Computed values

Q: What does r²SCAN give for Pt2VGa in P4/mmm?
A: The absolute value of the nuclear quadrupole coupling constant of gallium is 12.5 MHz and the max. NQR freq. (Ga) is 6.26 MHz.

Q: What does r²SCAN give for Sr2Mg3Ga in R-3m?
A: The absolute value of the nuclear quadrupole coupling constant of magnesium is 1.71 MHz, the max. NQR freq. (Mg) is 0.472 MHz, the electric field gradient V_zz at Ga is 3.30 ×10²¹ V/m², the asymmetry parameter η of the Ga EFG tensor is 0.00, the absolute value of the nuclear quadrupole coupling constant of gallium is 13.7 MHz and the max. NQR freq. (Ga) is 6.83 MHz.